Calculated properties

- rhombohedral S2 Zr1 (R-3m), +1% isotropic strain within the (0001) plane: HSE06+D3(BJ) lowest optical phonon at the zone centre (negative if imaginary) 26.47 cm⁻¹
- AgLiTe (Pnma), on the lattice of NaLiTe: DFT-r2SCAN lowest optical phonon at the zone centre (negative if imaginary) 12.88 cm⁻¹